Simulation summary

1. Ge (space group #227), ordered alloy with As substituting for 1 of 16 Ge atoms, neutral Ge15As supercell, space group F-43m, (111)[11-2] shear, all other stress components relaxed: r2SCAN true stress in shear at 1.4% strain 0.38 GPa, true stress in shear at 3.5% strain 0.88 GPa, true stress in shear at 7% strain 1.65 GPa, true stress in shear at 10.5% strain 2.44 GPa, true stress in shear at 14% strain 3.21 GPa, true stress in shear at 17.5% strain 3.96 GPa
2. RuSi (space group #221), pure shear stress on the (110) plane in the [001] direction: r2SCAN true stress in shear at 1.4% strain 1.05 GPa, true stress in shear at 3.5% strain 2.86 GPa, true stress in shear at 7% strain 6.33 GPa, true stress in shear at 10.5% strain 9.78 GPa
3. TiAl3 (space group I4/mmm), D022 structure, in shear on (001) along [110], other stresses relaxed: r2SCAN true stress in shear at 1.4% strain 1.47 GPa, true stress in shear at 3.5% strain 3.66 GPa, true stress in shear at 7% strain 7.20 GPa, true stress in shear at 10.5% strain 10.3 GPa, true stress in shear at 14% strain 12.9 GPa, true stress in shear at 17.5% strain 15.0 GPa
4. InP (space group #186), WZ, (0001)[1-100] shear loading, other σ_ij = 0: r2SCAN true stress in shear at 21% strain 4.89 GPa, true stress in shear at 24.5% strain 5.31 GPa, true stress in shear at 28% strain 5.61 GPa, true stress in shear at 31.5% strain 5.80 GPa, true stress in shear at 35% strain 5.78 GPa, true stress in shear at 38.5% strain 4.85 GPa
5. TiO2 (space group #141), anatase, [100] shear on (010) under otherwise stress-free conditions: r2SCAN true stress in shear at 1.4% strain 0.91 GPa, true stress in shear at 3.5% strain 2.28 GPa, true stress in shear at 7% strain 4.57 GPa, true stress in shear at 10.5% strain 6.87 GPa, true stress in shear at 14% strain 9.17 GPa